Calculated properties

| compound | symmetry | case | method | remark | substitutional energy [eV] |
|---|---|---|---|---|---|
| CaZnIn₅ | P4/mmm, tetragonal | Na atom occupying a Ca lattice site, 1 in 4 | r2SCAN+SOC | doubtful: it includes the strain energy of another functional's geometry | 1.13 |
| L10 NbIr | - | Ca atom occupying a Nb lattice site, 1 in 16 | hybrid DFT (HSE06) | doubtful | 2.32 |
| La3BiSe2 | P-3m1 | I substituting for Se, 1 in 8 | r2SCAN+D4 | - | 1.77 |
| MnRh₂S₄ | I4₁/amd, tetragonal | Al atom occupying a Rh lattice site, 1 in 8 | DFT (LDA) | doubtful: it includes the strain energy of another functional's geometry | -1.73 |
| Cu3Au-type Ni₃Sn | - | Ru atom occupying a Sn lattice site, 1 in 8 | hybrid DFT (HSE06) | doubtful | -1.03 |
| CrTi₃C₂N₂ | P4mm, tetragonal | B atom occupying a C lattice site (next to 1 Cr and 5 Ti), 1 in 8 | DFT (PBEsol) | - | 0.92 |
| ZnS | P3m1 | Fe substituting for Zn (site 1 of 8), 1 in 24 | DFT (PBEsol) | - | 1.59 |
| Pd₆InSb | P6̄m2, hexagonal | Pb atom occupying an In lattice site, 1 in 6 | DFT (PBEsol) | - | 0.91 |
| Sn₂Si₆C₇Ge | Cm, monoclinic | N atom occupying a C lattice site (site 2 of 7), 1 in 14 | hybrid DFT (HSE06) | doubtful: the cell isn't fully relaxed | 0.13 |
| NpCuPO | P4/nmm, tetragonal | Lu atom occupying a Np lattice site, 1 in 8 | DFT (LDA) | doubtful: it includes the strain energy of another functional's geometry | -1.41 |
| Sc₂Pd₂Ag | P4/mbm, tetragonal | Ni atom occupying a Pd lattice site, 1 in 12 | DFT (r2SCAN) | - | 0.78 |
| MgTiRh₄Zn₂ | P4/mmm, tetragonal | Al atom occupying a Zn lattice site (site 1 of 2), 1 in 8 | PET-MAD-S 1.6 (machine-learned potential) | - | -1.69 |
| Mg₂Cd₃S₄Te | I4̄m2, tetragonal | Ga atom occupying a Cd lattice site (next to 4 S), 1 in 15 | r2SCAN+D3(BJ) | doubtful: it includes the strain energy of another functional's geometry | 1.34 |
| In₂Ga₂BAs₅ | I4̄m2, tetragonal | Te atom occupying a B lattice site, 1 in 5 | DFT (PBEsol) | doubtful | -1.82 |
| In2Ga2SSe3 | P3m1 | Zn substituting for In (next to 1 In and 3 S), 1 in 8 | rev-vdW-DF2 | doubtful | 0.36 |
| KCd4P3 | R-3m | Ga substituting for Cd (3-fold site), 1 in 16 | DFT (r2SCAN) | doubtful | 0.51 |